MnPtCu2 (space group #123) was studied in DFT (LDA), where its orbital moment of the most magnetic element equals 0.020 μB.

Within DFT-r2SCAN, PrNiSi (space group P4/nmm) is found to have a volume of 19.0 Å³/atom.

Within DFT-r2SCAN, Y3Sc2InN6 (space group Pmm2) is found to have a theoretical band gap of 0.95 eV.

Within DFT-HSE06, fluorite-type magnesium fluoride is found to have a theoretical smallest direct gap of 9.347 eV. As measured, MgF2 (P42/mnm) has an optical gap of 11.8 eV (single crystal).

Ru3ZnSi2 (space group #123) was studied in PET-OMat-S (machine-learned potential), where its bulk modulus equals 210 GPa.

MnInAsSe (space group #160) was studied in LAK (remark: not the ground state), where its largest spin moment on one atom equals 4.446 μB.

Cd6Ag2Ga (space group P-3m1) was studied in DFT-r2SCAN, where its density equals 8.829 g/cm³, its mean distance to the nearest neighbour equals 2.865 Å, its lattice constant a equals 4.881 Å, its lattice constant c equals 8.749 Å and its mean distance from the Cd site to its 14 nearest neighbours equals 3.169 Å.

Within DFT-HSE06, CsB3S5 (space group P1) is found to have a theoretical band gap of 3.53 eV.

Fe5GaSi2 (space group #139) was studied in PET-OMat-S (machine-learned potential), where its shear modulus (Hill average) equals 117.5 GPa, its Young's modulus (Hill average) equals 296.6 GPa, its elastic constant C11 equals 315.6 GPa, its elastic constant C12 equals 155.6 GPa, its elastic constant C13 equals 154.1 GPa and its elastic constant C33 equals 308.8 GPa.

Within DFT-HSE06, Zr27O49 (space group #156) (+1.6% (11-20) biaxial strain) is found to have a theoretical smallest direct gap of 0.664 eV.

Within DFT-PBEsol, BaPb (space group #2) (remark: doubtful: it relaxed to a cell whose proportions differ from the given one's by over 8%) is found to have a bulk modulus of 28 GPa.

LaHfPO6 (space group P312) was studied in DFT-PBEsol, where its volume equals 12.5 Å³/atom.